First-principles data

- clean (111) surface of copper, tricarbonyl(2,3-dimethylbutadiene)ruthenium adsorbed on a full inhibitor layer of 3-hexyne (bound by hexyne → C6H9* + ½ H2; 2.7 per nm²), less one molecule per cell,, 1.48 nm² supercell: transition-state theory on optB88-vdW//r2SCAN+rVV10 (remark: not checked against measurements; with estimated vibrations) Arrhenius activation energy Ea,des for desorption of the intact molecule, T = 250 °C 0.91 eV, lg(k_des/s⁻¹), molecular desorption, T = 150 °C 7.6, lg(k_des/s⁻¹), molecular desorption, T = 250 °C 9.7, lg(k_des/s⁻¹), molecular desorption, T = 350 °C 11.1
- gas-phase dissociative electron attachment e⁻ + WPhF5 → WPhF4⁻ + F: r2SCAN-D4//ωB97X-D3(BJ) (remark: not checked against measurements) reaction threshold energy from thermochemistry at 0 K 2.50 eV
- MgO, Cr-on-Mg substitution, lowest-energy structure taken separately for each charge: HSE06 (remark: the supercell may bias an open shell's anisotropy; not checked against measurements) formation energy relative to the unstrained crystal at -1.5% hydrostatic volume strain, defect charge 0 47 meV, formation energy relative to the unstrained crystal at +1.5% hydrostatic volume strain, defect charge 0 -45 meV, formation energy shift for q = 0 under -2% in-plane biaxial strain on (001), energetically preferred orientation -61 meV, formation energy shift for q = 0 under +2% in-plane biaxial strain on (001), energetically preferred orientation -159 meV, E_form(ε = -1%) − E_form(ε = 0), uniaxial σ ∥ [110], q = 0, lowest-energy orientation -16 meV, E_form(ε = +1%) − E_form(ε = 0), uniaxial σ ∥ [110], q = 0, lowest-energy orientation -39 meV
- Si₀.₅Ge₀.₅(100) with OH and H coadsorbed at the Si and Ge sites, respectively, of every dimer, on alternate sides of the row, adsorbed product of the step O-H* + MoO2Cl2 → O-MoO2Cl* + HCl, surface concentration Γ = 0.82 nm⁻²: r2SCAN on r2SCAN+rVV10 geometries (remark: one random arrangement of the alloy; the product may have lower forms) adsorption-induced vacuum level shift ΔE_vac (relative to the surface without adsorbate) 0.38 eV
- orthorhombic GeSe, As-on-Ge substitution, Δμi = 0 for all elements, relative to the elemental phases: HSE06 (remark: not checked against measurements) energy of defect formation with the Fermi level at the gap centre 0.84 eV, favored charge state for the Fermi level at the gap center 1 e, formation energy (charge +1, Fermi level at VBM) 0.15 eV, formation energy (charge -1, Fermi level at VBM) 2.04 eV
- the gas-phase dissociative ionization e⁻ + NH2OH → H2NO⁺ + H + 2 e⁻, parent molecule: hydroxylamine: PBE0-D3(BJ)//ωB97X-D3(BJ) reaction threshold energy from thermochemistry at 0 K 12.30 eV
- self-trapped-hole peroxide state (q = +2) in amorphous InGaZnO₄, on atoms up to a few Å from a valence-band-edge O atom initially bound to Ga at 1.79 Å and to Zn at 1.90 and 2.05 Å: HSE06 (remark: a learned potential made the glass; not checked against measurements, and a related check on crystals missed; one site in one model) (2+/0) CTL below the CBM 1.60 eV, (2+/0) CTL above the VBM 0.78 eV
- beta-Si₃N₄ (P6₃/m, hexagonal), O-on-N substitution, on N bonded to 3 Si at 1.74 Å on average, magnetization 1 μB per cell at charge -2 and 0 μB per cell at charge -3, not the lowest-energy form at charge -3: HISS (remark: it has rearranged away from the named sites; one charge is never the lowest (negative U); such values missed their lab check) PL band width W(0 K) for hole capture by the -3 state 0.66 eV
- wurtzite GaN with Sc on 25% of the cation sites, with the dopants filling whole columns along c, stress-free, Ga36Sc12N48 cell: HSE06 (remark: the same calculation in r2SCAN+rVV10 missed its lab check) in-plane optical dielectric constant (perpendicular to c) 5.32, high-frequency dielectric constant parallel to the c axis 5.40
- gaseous IrCp(PH3), name: (cyclopentadienyl)(phosphine)iridium: PBE0-D3(BJ)//ωB97X-D3(BJ) (remark: the singlet is spin-contaminated, so the true gap is probably about twice this) electronic energy of the singlet state with respect to the triplet state 0.20 eV
- amorphous In-Zn oxide (In:Zn = 1:3), nearest metal to an H on metal at an O vacancy holding two H (charge +2): r2SCAN ΔSCF (remark: not checked against measurements; a learned potential made the glass; without the cell's charged background, about 0.2 eV higher per unit of positive charge) mean Zn 2p core-level binding-energy shift over 4 Zn sites (relative to the Zn mean in the defect-free film) 0.49 eV, ΔEB(Zn 2p) relative to the Zn average in the defect-free film (minimum of 4 Zn sites) 0.25 eV, Zn 2p core-level shift (CLS) from the mean Zn 2p BE of the defect-free film, maximum across the 4 sites that are Zn 0.91 eV
- gas-phase dissociative ionization e⁻ + SiH3(hmds) → SiH3⁺ + hmds + 2 e⁻, hmds: bis(trimethylsilyl)amido: ωB97M-V//ωB97X-D3(BJ) (remark: not checked against measurements) reaction threshold energy from thermochemistry at 0 K 12.60 eV
- hydroxylated m-HfO₂(1̄11) with terminal and bridging OH coverages of 2.3 and 2.3 nm⁻², O atom (in C3H9HfNO; bonded to H and Hf, and to Hf of the surface) of the adsorbed product of the step (O)2Hf(NEtMe)2* + H2O → (O)2Hf(NEtMe)(OH)* + HNEtMe (earlier: Hf(NEtMe)4 binds at O-H and loses NEtMe as HNEtMe, then the grafted group loses NEtMe as HNEtMe to another O-H), surface concentration Γ = 0.76 nm⁻²: r2SCAN+rVV10 (remark: the product may have lower forms) internuclear distance of the oxygen-hydrogen bond 0.96 Å, internuclear distance of the oxygen-hafnium bond 2.13 Å, O–Hf(surf) bond length 2.18 Å, vertical offset Δz from the highest non-H atom of the pre-adsorption surface 0.4 Å
- dysprosium-doped wurtzite AlN (25% of cation sites), cell and ions relaxed to zero stress, single Al₃₆Dy₁₂N₄₈ SQS cell: PBEsol (remark: the same calculation in r2SCAN+rVV10 missed its lab check) squared thickness-mode coupling factor k_t² 11.8 %
- Σ19 (116)[1-10] symmetric tilt grain boundary in CsCl-type RuAl: LDA + Landauer transport (remark: the same calculation in r2SCAN missed its lab check on pure metals' clean boundaries; its magnetic state is unsure) specific resistance 0.582 fΩ m², mean electron reflection probability 43.0 %, Landauer conductance per unit cross-sectional area 0.7394 ×10¹⁵ S/m²
- HfAl (Cmcm, orthorhombic), migration of a lattice Hf atom into a neighboring V_Hf site, hop length 3.25 Å, hop vector (1, 0, 0) in units of the lattice vectors a, b, c: LAK + a wind-force scattering model (remark: the same calculation in r2SCAN missed its lab check; its sign is often wrong in transition metals) wind effective valence times resistivity, K, with the current parallel to the atomic jump (negative sign for a wind force along the electron flow) 48 μΩ cm
- beta-Ga2O3 (C2/m), vacancy on Ga's site, octahedral Ga site, charge -3, no free-carrier scattering, 1e20 defects/cm³, 300 K, relaxation-time approximation: PBEsol (partly with r2SCAN force constants) + T-matrix and Boltzmann transport (remark: the same calculation in r2SCAN missed its lab check on dopants that give free carriers; the defect's scattering is probably a little low; a lower structure may have been missed; this charge state may not be the stable one) frequency below which phonons carry 50% of the heat 1.9 THz, phonon mean-free-path threshold below which 50% of heat conduction occurs 69 nm
- clean (0001) surface of cobalt, H2 adsorbed on a full inhibitor layer of bis(dimethylamino)dimethylsilane (bound by SiMe2(NMe2)2 → SiC6H17N2* + ½ H2; 0.7 per nm²), 1.47 nm² slab cell, gas phase at 10 Pa: transition-state theory on r2SCAN+rVV10 (remark: this method missed its lab check on layers' densities and losses; includes a rearrangement of the surface) log10 of the equilibrium site occupancy (fraction of sites) by the intact molecule at 250 °C, neglecting reactions -9.0
- gas-phase reaction SiH2I2 + HF → SiH2FI + HI: transition-state theory on ωB97M(2)//PBE0-D3(BJ) (remark: not checked against measurements; the barrier from the reactants' complex may be much higher) lg(k′/s⁻¹) at 200 °C and 100 Pa coreactant partial pressure, pseudo-first-order -8.7, lg(k′/s⁻¹) at 300 °C and 100 Pa coreactant partial pressure, pseudo-first-order -6.6, lg(k′/s⁻¹) at 400 °C and 100 Pa coreactant partial pressure, pseudo-first-order -5.2
- clean (0001) surface of ruthenium, reaction SiH3(NiPr2) → SiH2(NiPr2)* + H* (SiH3(NiPr2) = (diisopropylamino)silane) at a full inhibitor layer of aniline (bound by aniline → C6H6N* + ½ H2; 1.9 per nm²), less one molecule per cell,, 1.57 nm² slab cell, gas phase at 10 Pa: transition-state theory on rev-vdW-DF2//r2SCAN+rVV10 (remark: not checked against measurements; an upper limit; with estimated vibrations) log10 of the reaction probability at 250 °C 0.0
- gas-phase dissociative electron attachment e⁻ + SnF4(SMe2) → SnF3(SMe2)⁻ (as loosely held pieces) + F: PBE0-D3(BJ)//ωB97X-D3(BJ) (remark: not checked against measurements) reaction threshold energy from thermochemistry at 0 K 0.96 eV
- amorphous Ga-Zn oxide (Ga:Zn = 5:1), Ga atom (neighbours O at 1.88, 1.92, 1.92, 1.99 and 2.00 Å; nearest metal Ga at 2.72 Å; 3.74 Å from the defect) at an O vacancy (charge +1; the missing O was bonded to 2 Ga and 1 Zn; nearest metals Ga at 1.9 Å, Ga at 2.0 Å, Zn at 2.5 Å, Ga at 3.0 Å and Ga at 3.2 Å): HSE06 on r2SCAN geometries (remark: not checked against measurements; a learned potential made the glass; this method's Ga and In couplings were 30 to 70% too small in two measured radicals; the isotropic part lacks core polarization; this form is never the stable one in HSE06) A_iso(⁶⁹Ga) 30.0 MHz, principal ⁶⁹Ga hyperfine coupling constant of smallest magnitude 28.8 MHz, principal ⁶⁹Ga HFCC (middle in magnitude) 29.1 MHz, ⁶⁹Ga HFC tensor principal value of greatest magnitude 32.0 MHz
- Si-N bond breaking in silicon nitride (modeled by the cluster Si(NH₂)₂(OH)-NHSiH₃) by H2O with assistance from 1,2-ethanediamine in aqueous solution, 3 additional explicit water molecules, 1 M etchant, associative mechanism: ωB97M-V/SMD//B3LYP-D4 (remark: this method missed its lab check; ωB97M-V's Si-N barriers are far below those from measured etch rates) gas-phase electronic energy component of the Gibbs free energy of activation at 25 °C 26.3 kJ mol⁻¹, continuum solvation component of the Gibbs free energy barrier at 25 °C -32.6 kJ mol⁻¹, ΔZPVE term in ΔG‡ (25 °C) 11.3 kJ mol⁻¹, ΔH_therm contribution to ΔG‡(25 °C) -6.7 kJ mol⁻¹, activation entropy term −TΔS‡ at 25 °C 67.5 kJ mol⁻¹
- the aqueous cleavage of the Si-Si bond of Si(SiH3)F2-SiH3 (a cluster model of silicon) by two HF, 3 further explicit waters, etchant at 1 mol/L, its parts already together, associative path: ωB97M-V/SMD//B3LYP-D4 (remark: this method missed its lab check) free energy of activation ΔG_act (25 °C, max. rise from reactants or any prior minimum) 89.6 kJ mol⁻¹, per-bond log10 TST rate (rate in s⁻¹) for 1 M preassociated etchant at T = 25 °C -2.9